{"compound": "SrCeN2", "space_group": "R-3m, #166", "method": "r2SCAN meta-GGA", "isochoric specific heat at 298 K [J/(g K)]": 0.347}
{"compound": "SrLa5F17", "space_group": "P1", "method": "HSE06 hybrid DFT", "electronic permittivity": 2.52, "refractive index": 1.59, "birefringence": 0.010, "reflectance below the gap": 0.052, "electronic polarisability [Å³ per formula unit]": 26.4}